Simulation summary

Formula, Symmetry, Method, Remark, Heat of formation [eV atom⁻¹]
RuWCN, I41md, DFT (LDA), doubtful: it includes the strain energy of another functional's geometry, 0.2
Mg₅ZnO₆, "P4̄m2, No. 115", mBEEF, -, -2.6